First-principles data

Calculations on the splitting of surface-bound WBr into adsorbed tungsten and bromine atoms on Si-terminated tetragonal WSi2(112) with optB88-vdW//rev-vdW-DF2 (remark: this method puts whole depositions too far uphill) yield a ΔE_rxn (species adsorbed separately) of 0.98 eV.

Calculations on the conversion of adsorbed NH3 and adsorbed oxygen into adsorbed NH2 and adsorbed OH on Al/Sc-terminated Al3Sc(111) with rev-vdW-DF2 (remark: not checked against measurements) yield a ΔE_rxn (species adsorbed separately) of 0.68 eV.

Calculations on c-[C(CH(CH2)2)CCHC(CH3)(O)CCH]* + O* → c-[C(CH(CH)(CH2))CCHC(CH3)(O)CCH]* + OH* on Ru(10-15) with rev-vdW-DF2 (remark: not checked against measurements) yield a ΔE_rxn (species adsorbed separately) of 0.01 eV.

With RPBE//rev-vdW-DF2, we obtain for the reaction SiOH* → OH* + Si* on Si-terminated tetragonal MoSi2(112) (remark: not checked against measurements; the surface itself rearranges) a ΔE_rxn (species adsorbed separately) of -0.59 eV.

Calculations on the reaction Ru(EtCp)2 → C14H17Ru* + H* (by C-H scission, on the surface's metal atoms; Ru(EtCp)2 = bis(ethylcyclopentadienyl)ruthenium) at a full inhibitor layer of thiophene (bound by thiophene → C4H3S* + ½ H2; 3.9 per nm²), less one molecule per cell, on TiN(100) (clean surface) (1.78 nm² supercell) with r2SCAN+rVV10 (remark: not checked against measurements; other bonds change too) yield a final-state energy with products adsorbed, relative to reactants at infinite separation of 0.13 eV.

Calculations on the reaction O-H* + RuCpEt(CO)2 → O-RuEt(CO)2* + CpH (RuCpEt(CO)2 = dicarbonyl(cyclopentadienyl)(ethyl)ruthenium) on amorphous Al2O3 with 7.2 OH per nm² (1.11 nm² cell) with ωB97M-V//r2SCAN+rVV10 (remark: not checked against measurements; one patch of a glass that a learned potential made; the slab has a lower form) yield a final-state energy with products adsorbed, relative to reactants at infinite separation of -0.34 eV, an overall reaction energy, separated reactants to separated products of -0.08 eV and a by-product desorption energy of 0.25 eV.

Calculations on the reaction WF5* + H2 → WHF4* + HF on amorphous Si3N4 slab with NH2 and NH densities of 4.3 and 4.3 nm⁻² bearing the N-WF5* species left when WF6 reacts with N-H* and gives off HF (1.16 nm² supercell) with HSE06-D3(BJ)//r2SCAN+rVV10 with a ωB97M-V cluster correction (remark: not checked against measurements; its edge-sharing tetrahedra may be unusually reactive; one patch of a glass that a learned potential made; the precursor's own reaction is doubtful; the slab has a lower form) yield an overall reaction energy, separated reactants to separated products of 1.35 eV.

With optB88-vdW//rev-vdW-DF2, we obtain for SiHCl3(ads) → SiCl3(ads) + H(ads) on the Mo(110) surface (remark: not checked against measurements) a ΔE_rxn (species adsorbed separately) of -2.04 eV.

With ωB97M-V//r2SCAN+rVV10, we obtain for the reaction [C4H10O3P]H* + HfCl4 → [C4H10O3P]HfCl3* + HCl at a full inhibitor layer of butylphosphonic acid (bound by BuPO3H2 + OH* → PC4H10O3* + H2O; 3.4 per nm²) on amorphous TiO2 with 4.1 OH per 100 Å² of surface (1.46 nm² supercell) (remark: not checked against measurements; one patch of a glass that a learned potential made) an overall reaction energy, separated reactants to separated products of -0.98 eV.

Calculations on the reaction Ru(dmbd)(CO)3* → Ru(CH3C(CH)C(CH2)CH3)(CO)3* + H* on Ru/Si-terminated CsCl-type RuSi(110) (dmbd: 2,3-dimethylbutadiene) with r2SCAN+rVV10//rev-vdW-DF2 (remark: this method puts whole depositions too far uphill) yield a ΔE_rxn (species adsorbed separately) of -1.04 eV.

With ωB97M-V//r2SCAN+rVV10, we obtain for the reaction O-H* + Ru(dmbd)(CO)3 → O-Ru(CO)3(dmbd·H)* (Ru(dmbd)(CO)3 = tricarbonyl(2,3-dimethylbutadiene)ruthenium) at a full inhibitor layer of trimethoxy(propyl)silane (bound by Si(nPr)(OMe)3 + H* → SiC5H13O2* + CH4O; 2.8 per nm²), less one molecule per cell, on amorphous SiO2 with 4.1 OH per 100 Å² of surface (1.45 nm² supercell) (remark: not checked against measurements; one patch of a glass that a learned potential made; the slab has a lower form) a final-state energy with products adsorbed, relative to reactants at infinite separation of 0.12 eV.

Calculations on the reaction cyclo[CCCHCHCHCH]* + O* → cyclo[CCCCHCHCH]* + OH* on Ir(111) with rev-vdW-DF2 (remark: not checked against measurements) yield a ΔE_rxn (species adsorbed separately) of 0.89 eV.